Within HISS, a nanosheet of ScOCl is found to have a calculated largest energy gap near the Fermi level of 6.888 eV and a calculated highest occupied to lowest unoccupied eigenvalue gap of 6.888 eV.
Cd4Zn2Se5Te (space group Cm, monoclinic) was studied in HSE06, where its calculated largest energy gap near the Fermi level equals 1.564 eV and its calculated highest occupied to lowest unoccupied eigenvalue gap equals 1.564 eV.
Ba3InS4Cl (space group I4/mcm, tetragonal) was studied in AM05, where its calculated largest energy gap near the Fermi level equals 2.825 eV and its calculated highest occupied to lowest unoccupied eigenvalue gap equals 2.825 eV.
Neutral antisite Se on the Sn sublattice (SeSn) (site 1 of 4) in ZrSn4S2Se8 (space group P3m1, trigonal) (45-site supercell) was studied in SCAN+rVV10, where its calculated largest energy gap near the Fermi level equals 0.680 eV and its calculated highest occupied to lowest unoccupied eigenvalue gap equals 0.680 eV.
Within r2SCAN+D3(BJ), a S-on-Se substitution (SSe) (6-fold site) in Sb2Se2Te (space group R3m, rhombohedral) (substitution level 1/14) is found to have a calculated largest energy gap near the Fermi level of 0.545 eV and a calculated highest occupied to lowest unoccupied eigenvalue gap of 0.545 eV.
Within PBEsol, Ta substituting for Mo in Zn3MoN4 (space group Pmn21) (1 in 4) is found to have a calculated largest energy gap near the Fermi level of 2.154 eV and a calculated highest occupied to lowest unoccupied eigenvalue gap of 0.000 eV.
Within HSE06, trigonal LiNbO3 is found to have a calculated largest energy gap near the Fermi level of 5.130 eV and a calculated highest occupied to lowest unoccupied eigenvalue gap of 5.130 eV. When LiNbO3 (R3c) is measured, the band gap is 4.0 eV (approximate value).
Within r2SCAN50, an O-on-F substitution (OF) (site 2 of 4) in BaBr2F8 (space group I-4, tetragonal) (substitution level 1/32) (remark: doubtful) is found to have a calculated largest energy gap near the Fermi level of 6.583 eV.
Within DD-RSH-CAM, Cr substituting for Cu in chalcopyrite CuAlS2 (space group I-42d) (1 in 10) is found to have a calculated largest energy gap near the Fermi level of 2.790 eV, a calculated highest occupied to lowest unoccupied eigenvalue gap of 2.790 eV, a total magnetic moment per cell of 5 Bohr magnetons and a largest atomic spin magnetic moment of 4.129 Bohr magnetons. Experiment gives undoped CuAlS2 (chalcopyrite, I-42d) a band gap of 3.46 eV.
Within r2SCAN, a Ge-on-Si substitution (GeSi) in wurtz-stannite Cu2HgSiSe4 (substitution level 1/4) is found to have a calculated largest energy gap near the Fermi level of 0.202 eV and a calculated highest occupied to lowest unoccupied eigenvalue gap of 0.202 eV.
A nanosheet of Bi2Sb2S3Te3 was studied in HSE06, where its calculated largest energy gap near the Fermi level equals 0.548 eV and its calculated highest occupied to lowest unoccupied eigenvalue gap equals 0.548 eV.
Within LMBJ, a Ru-on-Mg substitution (RuMg) in akimotoite (MgSiO3) (substitution level 1/14) is found to have a calculated largest energy gap near the Fermi level of 4.027 eV and a calculated highest occupied to lowest unoccupied eigenvalue gap of 4.027 eV. As measured, undoped MgSiO3 (enstatite, Pbca) has a band gap of 8.8 eV (300 K, normal-incidence specular reflectance).
Within LDA, Li substituting for Pb (next to 2 S, 1 Se and 3 Te) in Pb8S3SeTe4 (space group R-3m) (1 in 16) is found to have a calculated largest energy gap near the Fermi level of 0.477 eV and a calculated highest occupied to lowest unoccupied eigenvalue gap of 0.000 eV.
Within LDA, Rb3RhF6 (space group P-1, triclinic) is found to have a calculated largest energy gap near the Fermi level of 2.024 eV and a calculated highest occupied to lowest unoccupied eigenvalue gap of 2.024 eV.
Sn3Ge3STe5 (space group P1, triclinic) was studied in vdW-DF3-opt2, where its calculated largest energy gap near the Fermi level equals 0.249 eV and its calculated highest occupied to lowest unoccupied eigenvalue gap equals 0.249 eV.
Within HSE06, a Cd-on-Na substitution (CdNa) in NaLiBa2H6 (space group P4/mmm, tetragonal) (substitution level 1/4) is found to have a calculated largest energy gap near the Fermi level of 2.999 eV and a calculated highest occupied to lowest unoccupied eigenvalue gap of 0.000 eV.
Within HSE06, an O-on-F substitution (OF) in AgTlGeF6 (space group P312, trigonal) (16.7% O-doped) is found to have a calculated largest energy gap near the Fermi level of 2.721 eV, a calculated highest occupied to lowest unoccupied eigenvalue gap of 2.231 eV, a total magnetic moment per cell of 1 Bohr magnetons and a largest atomic spin magnetic moment of 0.406 Bohr magnetons.
Within r2SCAN, Cl substituting for S in Cu2CdSiSSe3 (space group Cm) (1 in 4) is found to have a calculated largest energy gap near the Fermi level of 0.774 eV and a calculated highest occupied to lowest unoccupied eigenvalue gap of 0.000 eV.
Within HSE06, Rb2ZrBr6 (space group I4/m, tetragonal) is found to have a calculated largest energy gap near the Fermi level of 3.932 eV and a calculated highest occupied to lowest unoccupied eigenvalue gap of 3.932 eV.
Within HSE06, a Re-on-Ge substitution (ReGe) in stannite-type Cu2HgGeS4 (substitution level 1/4) is found to have a calculated largest energy gap near the Fermi level of 0.396 eV, a calculated highest occupied to lowest unoccupied eigenvalue gap of 0.396 eV, a total magnetic moment per cell of 1 Bohr magnetons and a largest atomic spin magnetic moment of 0.546 Bohr magnetons. In the lab, undoped Cu2HgGeS4 (high-temperature orthorhombic, Pmn21) shows a band gap of 1.6 eV.
Within r2SCAN, a Ge-on-N substitution (GeN) (site 4 of 6) in SrMoN3 (space group P1, triclinic) (substitution level 1/18) is found to have a calculated largest energy gap near the Fermi level of 0.403 eV and a calculated highest occupied to lowest unoccupied eigenvalue gap of 0.403 eV.
Within PBEsol, Ga2Al3BN6 (space group R3, rhombohedral) is found to have a calculated largest energy gap near the Fermi level of 3.284 eV and a calculated highest occupied to lowest unoccupied eigenvalue gap of 3.284 eV.
Within HSE06, a neutral missing Eu atom (VEu) in cotunnite-type EuCl2 (24-site supercell) is found to have a calculated largest energy gap near the Fermi level of 3.470 eV, a calculated highest occupied to lowest unoccupied eigenvalue gap of 0.085 eV, a total magnetic moment per cell of 47 Bohr magnetons and a largest atomic spin magnetic moment of 6.729 Bohr magnetons.
In3Ga2Al3As8 (space group Cm, monoclinic) was studied in HSE06, where its calculated largest energy gap near the Fermi level equals 0.999 eV and its calculated highest occupied to lowest unoccupied eigenvalue gap equals 0.999 eV.